Computed values

Task: estimate the r2SCAN result for AlLa<sub>5</sub>Si<sub>2</sub> (I4/mcm, no. 140) (remark: metallic, and in good metals electrons carry most of the heat).
Answer: bulk over shear modulus 1.86, longitudinal sound speed 3.75 km/s, transverse sound speed 2.10 km/s, mean sound speed 2.34 km/s, Debye temperature 225 K and minimum lattice thermal conductivity 0.46 W/(m K)

Task: estimate the r2SCAN result for Cu<sub>2</sub>S<sub>2</sub>SeSn (Cmc2<sub>1</sub>, no. 36).
Answer: bulk over shear modulus 2.53, longitudinal sound speed 4.55 km/s, transverse sound speed 2.31 km/s, mean sound speed 2.59 km/s, Debye temperature 279 K and minimum lattice thermal conductivity 0.67 W/(m K)

Q: What does r2SCAN+U+rVV10 give for CdI2-type vanadium dichloride (P-3m1, no. 164)?
A: The bulk over shear modulus is 1.75, the longitudinal sound speed is 3.78 km/s, the transverse sound speed is 2.15 km/s, the mean sound speed is 2.39 km/s, the Debye temperature is 256 K and the minimum lattice thermal conductivity is 0.58 W/(m K).

Task: estimate the r2SCAN result for La<sub>2</sub>P<sub>2</sub>PdRh (P-6m2, no. 187) (remark: metallic, and in good metals electrons carry most of the heat).
Answer: bulk over shear modulus 2.74, longitudinal sound speed 4.85 km/s, transverse sound speed 2.40 km/s, mean sound speed 2.70 km/s, Debye temperature 292 K and minimum lattice thermal conductivity 0.71 W/(m K)

Task: estimate the r2SCAN result for PdRu<sub>3</sub>Y<sub>2</sub> (R-3m, no. 166) (remark: metallic, and in good metals electrons carry most of the heat).
Answer: bulk over shear modulus 2.97, longitudinal sound speed 5.13 km/s, transverse sound speed 2.48 km/s, mean sound speed 2.78 km/s, Debye temperature 317 K and minimum lattice thermal conductivity 0.82 W/(m K)

Task: estimate the r2SCAN result for AlO<sub>6</sub>Y<sub>3</sub> (R-3, no. 148).
Answer: bulk over shear modulus 2.32, longitudinal sound speed 7.21 km/s, transverse sound speed 3.77 km/s, mean sound speed 4.22 km/s, Debye temperature 533 K and minimum lattice thermal conductivity 1.5 W/(m K)

Q: What does r2SCAN give for Ge<sub>2</sub>PtSr (Cmcm, no. 63) (remark: metallic, and in good metals electrons carry most of the heat)?
A: The bulk over shear modulus is 2.43, the longitudinal sound speed is 3.96 km/s, the transverse sound speed is 2.04 km/s, the mean sound speed is 2.28 km/s, the Debye temperature is 244 K and the minimum lattice thermal conductivity is 0.57 W/(m K).

Q: What does r2SCAN give for CrRh<sub>9</sub>Sc<sub>2</sub> (P4/mmm, no. 123) (remark: metallic, and in good metals electrons carry most of the heat)?
A: The bulk over shear modulus is 1.99, the longitudinal sound speed is 5.90 km/s, the transverse sound speed is 3.24 km/s, the mean sound speed is 3.61 km/s, the Debye temperature is 442 K and the minimum lattice thermal conductivity is 1.2 W/(m K).